Calculated properties

| Compound | System | Method | Remark | BE(N 1s) relative to E_vac of the surface prior to adsorption (single-line experimental calibration) [eV] | XPS chemical shift of N 1s from the substrate component [eV] |
|---|---|---|---|---|---|
| (0001) surface of β-Si₃N₄ with NH₂ and NH coverages of 6.0 and 6.0 nm⁻² | N atom (in Cl5H5HfN3Si2; bonded to 2 H, Si and Hf; donating an H bond to Cl) of the adsorbed product of the step Hf-N-H* + Si2Cl6 → Hf-N-Si(SiCl3)Cl2* + HCl (earlier: HfCl4 binds at N-H and loses Cl as HCl, then NH3 replaces the grafted group's Cl with NH2, releasing HCl (three times); SiCl3 = trichlorosilyl), coverage 0.67 per nm² | PBEsol ΔSCF on r²SCAN+rVV10 geometries | its lab check passed, but had no case like this; the product may have lower forms | 402.06 | 1.51 |